DFT results

With PBE0-D3(BJ)//ωB97X-D3(BJ), we obtain for the gas-phase dissociative ionization e⁻ + MgBr(OH) → Mg(OH) + Br⁺ + 2 e⁻ (remark: not checked against measurements) a minimum energy thermochemically required for the reaction at 0 K of 15.83 eV. Calculations on a two-atom system of uncharged O and Ti in free space (lowest electronic state found, relative to the separated-atom limit) with scalar-relativistic LDA (remark: not checked against measurements) yield an E_int at R = 0.125 Å of 8859.5 eV, an E_int at R = 0.15 Å of 6486.6 eV, an E_int at R = 0.2 Å of 3755.7 eV, an E_int at R = 0.25 Å of 2333.8 eV, an E_int at R = 0.3 Å of 1541.6 eV and an E_int at R = 0.35 Å of 1074.6 eV. Calculations on an O atom (neighbours Ga at 1.90 Å (which has 4 O), Ga at 1.92 Å (4 O), Zn at 2.01 Å (4 O); 2.64 Å from the defect) at an O vacancy (charge +1; the missing O was bonded to 3 Ga; nearest metals Ga at 1.7 Å, Ga at 1.7 Å, Ga at 1.9 Å, Ga at 3.2 Å and Zn at 3.3 Å) in amorphous Ga-Zn-O with Ga:Zn = 5:1 with LAK on r2SCAN geometries (remark: a learned potential made the glass; this form is never the stable one in HSE06) yield a l = 0 component of the spin population in the atom's PAW augmentation sphere of 0.019 electrons and an atomic p spin population (PAW sphere) of 0.084 electrons. With r2SCAN+rVV10, we obtain for CH2F2 adsorbed on Si(100)-(2×1), with one OH and one H on each dimer, and every OH on the same side of the row (coverage 0.85 per nm², intact) a deformation energy of the surface of 0.05 eV, an adsorbate strain energy (distortion/interaction analysis) of 0.01 eV, an interaction energy between the deformed adsorbate and the deformed surface of -0.41 eV, a non-local dispersion part of the adsorption energy of -0.17 eV, a ΔZPVE upon adsorption of 0.03 eV and a highest adsorbate harmonic frequency of 3154 cm⁻¹. With r2SCAN+rVV10, we obtain for one iridium atom on an unsupported 1T-phase PtSe₂ monolayer with one selenium vacancy on the upper side (adsorption minimum, atom coming from beneath the sheet) (remark: the spin state depends on the k-mesh) an Ir magnetic moment (Hirshfeld) of 1.07 Bohr magnetons and a total spin moment of the cell of 3 Bohr magnetons. With r2SCAN+rVV10, we obtain for the reaction Hf-O + H2 → Hf-H + H-O of one molecule with one Hf-O bond in HfO₂ in non-crystalline form (breaking one 1.92 Å bond, chosen for its low saddle-point energy, between an attacked Hf with 7 O ligands and a leaving O linking 2 Hf at an angle of 113°) (remark: this method missed its lab check on reaction energies; a learned potential made the glass; other bonds change too; the search is unsure in glasses with a metal; the attacked bond doesn't fully break) a ΔE_r with respect to the isolated gas molecule and the empty glass host (exothermic if < 0) of 0.27 eV. Calculations on a Be atom occupying a Si lattice site (BeSi) in α-quartz O₂Si with r2SCAN with HSE06 band edges + a polaron self-interaction correction (remark: an unsure finite-size correction; such peaks were too low in GaN) yield a peak photon energy emitted if electron capture by the -1 charge state is radiative of 1.97 eV. With DFT-r2SCAN, we obtain for an O atom (bonded to 3 Zn; to 4 Zn without the defect; 3.19 Å from the defect) at an O vacancy (charge +2; the missing O was bonded to 4 Zn; nearest metals Zn at 2.4 Å, Zn at 2.5 Å, Zn at 2.5 Å, Zn at 2.7 Å and Zn at 3.6 Å) in amorphous Ga-Zn-O with Ga:Zn = 1:5 (remark: not checked against measurements; a learned potential made the glass; without the cell's charged background, about 0.2 eV higher per unit of positive charge; with the core hole its sign may differ) an initial-state ΔBE(O 1s) vs. the O mean in the defect-free film of 0.07 eV and an initial-state O 1s core-level binding energy shift relative to the same atom in the defect-free structure of 0.07 eV. Calculations on the antipolar Pbca phase of Hf₀.₅Zr₀.₅O₂ with Al and Nb substituted on 12.5% and 12.5% of the cation sites, respectively (zero pressure, one Hf₁₂Zr₁₂Al₄Nb₄O₆₄ SQS) with r2SCAN+rVV10 yield an effective coordination number of niobium of 6.6, an average bond distance of Nb to its bonded neighbors of 2.044 Å, an effective coordination number of oxygen of 3.3 and an average bond distance of O to its bonded neighbors of 2.093 Å. With DFT-r2SCAN, we obtain for an O atom (bonded to 1 In, 1 Ga and 2 Zn; 3.17 Å from the defect) at interstitial H (charge -1; as a hydroxyl; nearest metals Ga at 2.4 Å, Zn at 2.5 Å, Ga at 2.5 Å, Zn at 2.7 Å and Zn at 2.8 Å) in amorphous InGaZnO4 (cooled at 3 K/ps) (remark: such values missed their lab check; a learned potential made the glass; it may ionize in a larger cell; metals trap two of the electrons, and in HSE06 such forms are almost never as stable as charge +1; includes a lasting rearrangement of the glass) a NQCC C_Q for ¹⁷O of 1.79 MHz and a quadrupolar asymmetry parameter η_Q of 0.44. With PBE0-D3(BJ), we obtain for the gas-phase reaction Al(GeH3)Cl2 → AlCl2 + GeH3 (remark: not checked against measurements) a DH_298 (bond dissociation enthalpy) of 279.1 kJ/mol and a reaction entropy at a temperature of 298 K and a pressure of 1 bar of 138 J/(mol K). With LDA + Kubo-Greenwood on PBEsol geometries, we obtain for randomly distributed O interstitials in Mo (Im-3m) (defect-to-lattice-site ratio 12.0:100, frozen ions, orientationally averaged) (remark: not checked against measurements) a residual electrical resistivity of 72.7 μΩ-cm and a residual resistivity per unit defect concentration of 6.1 μΩ cm per % of sites. With r2SCAN on HSE06 geometries, we obtain for a Li atom occupying a Ga lattice site (LiGa) in wurtzite GaN (P6₃mc) (charge +1, spin 3/2, about Cs symmetry, nucleus: Ga with 4 N at 1.92 to 1.95 Å, 1.95 Å from the atom with the most spin, mean of 4 alike) (remark: a lower, rearranged state exists; the ground state is unsure; the isotropic part lacks core polarization; in a test radical the isotropic part was over 25% off the all-electron value) an A_iso(⁶⁹Ga) of -35.4 MHz and a b(⁶⁹Ga) (axial hf term, A∥ = a + 2b) of 0.60 MHz. With ωB97M-V//ωB97X-D3(BJ), we obtain for gaseous SiCl3(NSi2H6) (name: trichloro(disilylamino)silane) (remark: not checked against measurements) a VIE of 10.22 eV, an adiabatic ionization potential of 9.55 eV, an AEA of 0.50 eV and a vertical detachment energy of the anion of 2.80 eV. With r2SCAN+rVV10, we obtain for the reaction HfCl4 → HfCl3* + Cl* (dissociative adsorption) on bare rutile TiO2(110) (lateral cell area of 1.15 nm²) (remark: sensitive to the slab's thickness) a Hf-O bond length of the newly formed bond in the product of 1.92 Å and a Cl-Ti bond length of the newly formed bond in the product of 2.25 Å. Calculations on silicon in place of carbon close to where SiO₂ meets the polar surfaces of the 4H polytype of SiC (0.4 Å into the 4H-SiC from interface 2, the C face, (000-1), of 4H-SiC against SiO2, at a site bonded to 4 Si, Fermi level at the VBM of 4H-SiC, against Si and graphite) with DFT-r2SCAN (remark: one site in one model; not checked against measurements) yield a formation energy of the defect with charge q = +1 of 3.37 eV, a formation energy of the defect with charge q = 0 of 3.52 eV and a formation energy of the defect with charge q = -1 of 7.66 eV. With r2SCAN ΔSCF on r2SCAN+rVV10 geometries, we obtain for a C atom (in C6H14NSi; bonded to H, N and 2 C; one of 2 alike) of reacted SiH3(NiPr2) (split into C6H14NSi (on Ru) and 3 × H (on Ru)) on uncovered (0001) face of ruthenium (adsorbed at a surface density of 0.99 × 10¹⁴ per cm²) (remark: not checked against measurements; other products may be lower; the hole is probably overscreened in this small cell; a charge-transfer final state, so the main line may lie higher) a core-level C 1s binding-energy shift (relative to C bonded to H, N and 2 C in gaseous SiH3(NiPr2), after adding the adsorbate-free surface's work function) of -0.45 eV and a final-state (screening) part of the C 1s shift (relative to C bonded to H, N and 2 C in gaseous SiH3(NiPr2), after adding the adsorbate-free surface's work function) of -1.50 eV. Calculations on a Zn atom (neighbours O at 1.92, 1.93, 1.94 and 1.99 Å; nearest metal Ga at 3.01 Å; 4.82 Å from the defect) at an O vacancy (charge +1; the missing O was bonded to 2 Ga and 1 Zn; nearest metals Zn at 1.8 Å, Ga at 1.9 Å, Ga at 2.3 Å, Ga at 2.9 Å and Ga at 3.6 Å) in amorphous In-Ga-Zn oxide (In:Ga:Zn = 1:2:1) with HSE06 on r2SCAN geometries (remark: not checked against measurements; a learned potential made the glass; the isotropic part lacks core polarization; this form is never the stable one in HSE06) yield a ⁶⁷Zn isotropic hyperfine parameter A_iso of 10.8 MHz, a zinc-67 principal hyperfine parameter A of smallest magnitude of 9.8 MHz, a principal value of A(⁶⁷Zn) with the second-largest magnitude of 10.2 MHz and a largest-magnitude principal value of the ⁶⁷Zn hyperfine tensor of 12.3 MHz. With HSE06 on r2SCAN geometries, we obtain for an O atom (neighbours Zn at 1.92 Å (which has 5 O), In at 2.04 Å (6 O), In at 2.09 Å (6 O); 3.72 Å from the defect) at interstitial H (charge -1; as H on metal; nearest metals Zn at 1.7 Å, Zn at 1.8 Å, In at 2.6 Å, In at 2.9 Å and Ga at 3.0 Å) in amorphous phase of In-Ga-Zn-O with 5:1:6 cation stoichiometry (remark: such values missed their lab check; a learned potential made the glass; usually not the lowest form at this charge) a NQCC C_Q for ¹⁷O of 4.52 MHz and a quadrupolar asymmetry parameter η_Q of 0.48. Calculations on the gas-phase dissociative electron attachment e⁻ + InMe3(SMe2) → InMe3⁻ + Me2S with B2GP-PLYP-D3(BJ)//ωB97X-D3(BJ) (remark: not checked against measurements) yield a minimum energy thermochemically required for the reaction at 0 K of 0.41 eV. With r2SCAN-D4//ωB97X-D3(BJ), we obtain for the gas-phase ion-pair formation e⁻ + SnH2(tBu) → SnH2⁻ + tBu⁺ + e⁻ (remark: not checked against measurements) a minimum energy thermochemically required for the reaction at 0 K of 6.68 eV. Calculations on the reaction TiCl₂(OH)(g) → TiCl(OH)(g) + Cl(g) with CCSD(T)//ωB97X-D3(BJ) (remark: not checked against measurements) yield a BDE at 0 K of 4.77 eV. With r2SCAN+rVV10//rev-vdW-DF2, we obtain for the reaction Al(acac)I2* → AlI2* + acac* on Al/Ni-terminated NiAl(110) (acac: acetylacetonate) (remark: the same calculation in rev-vdW-DF2 missed its lab check; the path may rise further; only an estimate, as no saddle converged; further bonds break past the saddle) an activation energy from the adsorbed reactant of 0.61 eV and a transition-state energy relative to the gas-phase reactant of -0.74 eV. With B2GP-PLYP-D3(BJ)//ωB97X-D3(BJ), we obtain for the gas-phase ion-pair formation e⁻ + NEtMe → C2H5⁻ + NMe⁺ (rearranged) + e⁻ (parent molecule: ethylmethylaminyl radical) (remark: not checked against measurements) a minimum energy thermochemically required for the reaction at 0 K of 10.96 eV. Calculations on Zn and Si co-doped wurtzite AlN (8.33% and 8.33% of cation sites, respectively) ((0001) layer under equibiaxial strain of +1%, one Al₄₀Zn₄Si₄N₄₈ special quasi-random cell, domain-wall-free polarity inversion through the h-BN-like layered structure) with DFT-r2SCAN (remark: not checked against measurements) yield an energy barrier to polarisation reversal, ΔE_b of 389.4 meV per formula unit, an end-point energy difference of the switching path (final minus initial) at fixed dopant arrangement of 0.8 meV per formula unit and a half of the polarisation reversal 2P_s along the c-axis of 131.7 μC cm⁻². Calculations on gaseous AlCl2(NH2) (name: amidodichloroaluminium) with B2GP-PLYP-D3(BJ)//ωB97X-D3(BJ) yield a VIE of 10.47 eV. Calculations on a 6-atom Ir cluster on Ag(111) (lowest form found, unreacted with the surface) with DFT-PBEsol (remark: the same calculation in r2SCAN+rVV10 missed its lab check; rests on an intact structure that is metastable against reacting with the surface; the program warned about an electronic state) yield an energy required to detach a single atom from the cluster onto the bare surface as an isolated adatom of 3.33 eV. Calculations on the gas-phase reaction MoF → Mo + F with PBE0-D3(BJ) yield a DH_298 (bond dissociation enthalpy) of 454.0 kJ/mol and a reaction entropy at a temperature of 298 K and a pressure of 1 bar of 93 J/(mol K). With ωB97M-V//ωB97X-D3(BJ), we obtain for the gas-phase dissociative electron attachment e⁻ + IrCl(CO)3 → Ir(CO)3 + Cl⁻ (remark: not checked against measurements) a minimum energy thermochemically required for the reaction at 0 K of 0.46 eV. With ωB97M-V/SMD//B3LYP-D4, we obtain for the second transition state in the aqueous cleavage of the Ge-H bond of GeH(GeH3)F-H (a cluster model of germanium) by HF (3 further explicit waters, etchant at 1 mol/L, associative path; at this point: Ge-H breaks and H transfer) a Wiberg bond index of the Ge–H bond to the leaving group of 0.39, an intrinsic atomic orbital partial charge on the central germanium atom of 0.99 e and an IAO-derived partial atomic charge on the H being displaced of -0.25 e. Calculations on MgAl2 (I41/amd) with TASK (remark: not checked against measurements) yield a ballistic conductance per unit area across the (001) plane of 0.806 ×10¹⁵ S/m², a ballistic conductance per unit area across the (100) plane of 0.907 ×10¹⁵ S/m², a ballistic conductance per unit area across the (110) plane of 0.939 ×10¹⁵ S/m², a ballistic conductance per unit area across the (101) plane of 0.904 ×10¹⁵ S/m², a ballistic conductance per unit area across the (111) plane of 0.937 ×10¹⁵ S/m² and an orientation-averaged ballistic conductance per unit area of 0.886 ×10¹⁵ S/m². Calculations on the reactant complex of the gas-phase protolysis Co(tmeda)Cl2 + CH3OH → Co(tmeda)(CH3O)Cl + HCl (quartet; tmeda: tetramethylethylenediamine) with PW6B95-D3(BJ)//ωB97X-D3(BJ) (remark: not checked against measurements) yield a ΔH(298 K) relative to separated reactants of -47.9 kJ/mol.